Calculated properties

Compound	Case	Functional	Remark	Mixing energy relative to isostructural Sc2Te3 and Sb2Te3 sheets [meV per atom]
ScSb3Te6	sheet	r2SCAN+rVV10	doubtful: it includes the strain energy of another functional's geometry	-4.264